First-principles data

At the PBEsol level, Ag2Ga (P-62m) shows an atomic volume of 16.3 A^3/atom.
At the GFN1-xTB (tight binding) level, Ge$_{5}$Si$_{2}$C (P3m1, no. 156) shows an atomic volume of 20.5 A^3/atom.
According to LDA, Sc2In3Al3N8 (Cmm2) (+1.5% shear strain between [100] and [001]) has a calculated minimum direct band gap of 1.875 eV.
At the PBEsol level, rock-salt LaAs shows a calculated density of 6.225 g/cm3, a mean NN distance of 3.055 angstrom, an a-axis lattice constant of 6.111 angstrom and a ⟨d⟩ from the As site to its 6 NNs of 3.055 angstrom. Measurements on it find a = 6.13 Å (NaCl type (B1)).
At the PET-OMat-S (machine-learned potential) level, ordered CsGeCl$_{1.5}$Br$_{1.5}$ (P4mm, no. 99) shows an atomic volume of 34.3 A^3/atom.
According to rSCAN, Ta2S5 (I4/mmm) (remark: doubtful: it includes the strain energy of another functional's geometry) has a ΔE relative to C2/m of 188.1 meV per atom.
At the HSE06@PBE level, SiCO$_{4}$ (P2, no. 3) ((010)-plane biaxial strain: -2.4%) shows a calculated minimum direct band gap of 8.824 eV.
At the PET-OMat-S (machine-learned potential) level, IrCu (Cmmm, no. 65) shows an atomic volume of 13.7 A^3/atom.
At the PET-OMAD-S (machine-learned potential) level, AlBN$_{2}$ (C2/m, no. 12) (remark: doubtful: it includes the strain energy of another functional's geometry) shows a formation energy of -0.87 eV/atom.
At the PET-OMat-S (machine-learned potential) level, BaAl2ZrO6 (P4/mmm) shows a compression modulus of 184 GPa.
At the PBE+D3(BJ) level, β-GaS (P6$_{3}$/mmc, no. 194) (remark: without LO-TO splitting) shows a maximum zone-center phonon frequency (no LO-TO splitting) of 368 cm-1. When GaS (P63/mmc) is measured, the highest zone-centre phonon is 360.7 cm⁻¹ (β, 293 K, A1g, Raman-active modes, Raman scattering).
According to PBE, IrCo$_{3}$Si$_{4}$ (R3, no. 146) has a G$_{VRH}$ of 96.62 GPa, a Young's modulus (Voigt–Reuss–Hill average) of 253.7 GPa, an elastic modulus C$_{11}$ of 348.1 GPa, an elastic modulus C$_{12}$ of 159.9 GPa, an elastic modulus C$_{13}$ of 156.3 GPa and an elastic modulus C$_{33}$ of 391.7 GPa.